Simulation summary

AlCuY2 (Fm-3m, No. 225) by LDA => elastic constant C44 44.31 GPa, Poisson's ratio (Hill average) 0.317, longitudinal speed of sound in a polycrystal 4.725 km/s, transverse speed of sound in a polycrystal 2.448 km/s, elastic Debye temperature 295.0 K
PbCaTe2 (R-3m, No. 166) by PET-OMat-S (machine-learned potential) => elastic constant C44 31.06 GPa, Poisson's ratio (Hill average) 0.259, longitudinal speed of sound in a polycrystal 3.277 km/s, transverse speed of sound in a polycrystal 1.869 km/s, elastic Debye temperature 190.2 K
TiBaN2 (P4/nmm, No. 129) by PET-OMat-S (machine-learned potential) => elastic constant C44 27.72 GPa, Poisson's ratio (Hill average) 0.327, longitudinal speed of sound in a polycrystal 5.181 km/s, transverse speed of sound in a polycrystal 2.625 km/s, elastic Debye temperature 345.1 K
Ga2NbHf3N2 (P3m1, No. 156) by SevenNet-0 (machine-learned potential) => elastic constant C44 49.27 GPa, Poisson's ratio (Hill average) 0.360, longitudinal speed of sound in a polycrystal 4.540 km/s, transverse speed of sound in a polycrystal 2.125 km/s, elastic Debye temperature 286.2 K
Pt2NaTe3 (R-3m, No. 166) by PBEsol => elastic constant C44 1.54 GPa, Poisson's ratio (Hill average) 0.367
Cu2NbZrSi4 (P4mm, No. 99) by PET-OMAD-S (machine-learned potential) => elastic constant C44 112.8 GPa, Poisson's ratio (Hill average) 0.243, longitudinal speed of sound in a polycrystal 6.524 km/s, transverse speed of sound in a polycrystal 3.803 km/s, elastic Debye temperature 515.8 K
HgZn3STe3 (R3m) by PBEsol => elastic constant C44 18.41 GPa, Poisson's ratio (Hill average) 0.325, longitudinal speed of sound in a polycrystal 3.533 km/s, transverse speed of sound in a polycrystal 1.798 km/s, elastic Debye temperature 199.5 K
ordered AsSbS1.5Se1.5 (R3m, No. 160) by PET-OMAD-S+D3(BJ) (machine-learned potential) => elastic constant C44 38.50 GPa, Poisson's ratio (Hill average) 0.279
MgNiO2 (I41/amd) by MACE-MPA-0 (machine-learned potential) (remark: not the ground state) => elastic constant C44 106.9 GPa, Poisson's ratio (Hill average) 0.245, longitudinal speed of sound in a polycrystal 7.576 km/s, transverse speed of sound in a polycrystal 4.404 km/s, elastic Debye temperature 684.0 K
Li3TaSSe3 (R3m) by PET-MAD-S 1.6+D3(BJ) (machine-learned potential) => elastic constant C44 10.85 GPa, Poisson's ratio (Hill average) 0.282, longitudinal speed of sound in a polycrystal 2.358 km/s, transverse speed of sound in a polycrystal 1.299 km/s, elastic Debye temperature 141.2 K
PtLaN (P4_2/mmc, No. 131) by MACE-MPA-0 (machine-learned potential) => elastic constant C44 30.23 GPa, Poisson's ratio (Hill average) 0.349, longitudinal speed of sound in a polycrystal 3.833 km/s, transverse speed of sound in a polycrystal 1.848 km/s, elastic Debye temperature 233.8 K
CoScH6 (R-3m, No. 166) by SevenNet-l3i5 (machine-learned potential) => elastic constant C44 14.93 GPa, Poisson's ratio (Hill average) 0.401, longitudinal speed of sound in a polycrystal 6.726 km/s, transverse speed of sound in a polycrystal 2.736 km/s, elastic Debye temperature 490.4 K
ordered Ta0.5Nb0.5W3 (P4/mmm, No. 123) by MACE-MPA-0 (machine-learned potential) => elastic constant C44 109.5 GPa, Poisson's ratio (Hill average) 0.334, longitudinal speed of sound in a polycrystal 5.489 km/s, transverse speed of sound in a polycrystal 2.742 km/s, elastic Debye temperature 359.6 K
In2Ga5Sb7 (R3m) by MACE-MPA-0 (machine-learned potential) => elastic constant C44 19.11 GPa, Poisson's ratio (Hill average) 0.291, Vickers hardness (empirical estimate) 3.372 GPa, longitudinal speed of sound in a polycrystal 3.755 km/s, transverse speed of sound in a polycrystal 2.039 km/s, elastic Debye temperature 214.2 K
W2Sr3O9 (R-3m, No. 166) by MACE-MPA-0+D3(BJ) (machine-learned potential) => elastic constant C44 56.13 GPa, highest zone-centre vibration of the computed cell 889.6 cm⁻¹, Poisson's ratio (Hill average) 0.272, longitudinal speed of sound in a polycrystal 5.510 km/s, transverse speed of sound in a polycrystal 3.082 km/s, elastic Debye temperature 432.5 K
In2NiPd (Fm-3m, No. 225) by PBEsol => elastic constant C44 58.48 GPa, Poisson's ratio (Hill average) 0.385, longitudinal speed of sound in a polycrystal 4.245 km/s, transverse speed of sound in a polycrystal 1.838 km/s, elastic Debye temperature 244.6 K
In2Pd (P4/mmm, No. 123) by SevenNet-l3i5 (machine-learned potential) => elastic constant C44 2.55 GPa, Poisson's ratio (Hill average) 0.432, longitudinal speed of sound in a polycrystal 2.993 km/s, transverse speed of sound in a polycrystal 1.037 km/s, elastic Debye temperature 124.8 K
ZrScPSe (R3m, No. 160) by PET-MAD-S 1.6 (machine-learned potential) => elastic constant C44 59.18 GPa, Poisson's ratio (Hill average) 0.254, longitudinal speed of sound in a polycrystal 5.726 km/s, transverse speed of sound in a polycrystal 3.287 km/s, elastic Debye temperature 402.1 K
PbRh5 (R32, No. 155) by MACE-MPA-0 (machine-learned potential) => elastic constant C44 51.44 GPa, Poisson's ratio (Hill average) 0.352, longitudinal speed of sound in a polycrystal 4.667 km/s, transverse speed of sound in a polycrystal 2.229 km/s, elastic Debye temperature 300.4 K
Cu5Ta (P-62m, No. 189) by PET-MAD-S 1.6 (machine-learned potential) => elastic constant C44 46.55 GPa, Poisson's ratio (Hill average) 0.318, longitudinal speed of sound in a polycrystal 4.721 km/s, transverse speed of sound in a polycrystal 2.440 km/s, elastic Debye temperature 348.9 K
IrMn3 (Pm-3n, No. 223) by PBEsol (remark: not the ground state) => elastic constant C44 74.36 GPa, largest spin moment on one atom 1.023 μB, Poisson's ratio (Hill average) 0.326, longitudinal speed of sound in a polycrystal 5.717 km/s, transverse speed of sound in a polycrystal 2.906 km/s, elastic Debye temperature 427.2 K [experiment: IrMn3 (L12 (AuCu3 type), Pm-3m): ordered moment 2.6 μB (for Mn)]
Ga4Ta3HfSb4 (I4mm, No. 107) by PET-MAD-S 1.6 (machine-learned potential) => elastic constant C44 84.95 GPa, Poisson's ratio (Hill average) 0.206, longitudinal speed of sound in a polycrystal 4.451 km/s, transverse speed of sound in a polycrystal 2.707 km/s, elastic Debye temperature 329.9 K
TaLi3S4 (P-43m, No. 215) by PBEsol => elastic constant C44 3.52 GPa, Poisson's ratio (Hill average) 0.258, longitudinal speed of sound in a polycrystal 2.847 km/s, transverse speed of sound in a polycrystal 1.626 km/s, elastic Debye temperature 178.7 K
GaCuIrMg (F-43m, No. 216) by rVV10+SOC => elastic constant C44 71.79 GPa, Poisson's ratio (Hill average) 0.413
ZrSn2S5Se (P3m1) by MACE-MPA-0+D3(BJ) (machine-learned potential) => elastic constant C44 12.47 GPa, Poisson's ratio (Hill average) 0.200
ordered InP0.25As0.5Sb0.25 (P-4m2, No. 115) by PBEsol => elastic constant C44 32.90 GPa, Poisson's ratio (Hill average) 0.299, Vickers hardness (empirical estimate) 3.792 GPa, longitudinal speed of sound in a polycrystal 4.009 km/s, transverse speed of sound in a polycrystal 2.145 km/s, elastic Debye temperature 232.2 K
AgInGeS4 (I-4) by PET-OMat-S (machine-learned potential) => elastic constant C44 19.70 GPa, Poisson's ratio (Hill average) 0.304, longitudinal speed of sound in a polycrystal 3.514 km/s, transverse speed of sound in a polycrystal 1.866 km/s, elastic Debye temperature 210.8 K
HfZnN2 (I-42d, No. 122) by PET-OMat-S (machine-learned potential) => elastic constant C44 62.83 GPa, Poisson's ratio (Hill average) 0.347, longitudinal speed of sound in a polycrystal 4.926 km/s, transverse speed of sound in a polycrystal 2.382 km/s, elastic Debye temperature 332.7 K
ZnAgPO4 (I-4, No. 82) by MACE-MPA-0 (machine-learned potential) => elastic constant C44 26.06 GPa, Poisson's ratio (Hill average) 0.337, longitudinal speed of sound in a polycrystal 4.265 km/s, transverse speed of sound in a polycrystal 2.116 km/s, elastic Debye temperature 290.3 K
AuV (P4/mmm, No. 123) by MACE-MPA-0 (machine-learned potential) => elastic constant C44 99.67 GPa, Poisson's ratio (Hill average) 0.315, longitudinal speed of sound in a polycrystal 4.370 km/s, transverse speed of sound in a polycrystal 2.272 km/s, elastic Debye temperature 301.7 K
MgZn4O5 (I-4) by SevenNet-l3i5 (machine-learned potential) => elastic constant C44 64.83 GPa, Poisson's ratio (Hill average) 0.360, longitudinal speed of sound in a polycrystal 6.085 km/s, transverse speed of sound in a polycrystal 2.849 km/s, elastic Debye temperature 413.0 K
CuRuLa2C (P4/mmm, No. 123) by SevenNet-0 (machine-learned potential) => elastic constant C44 0.30 GPa, Poisson's ratio (Hill average) 0.423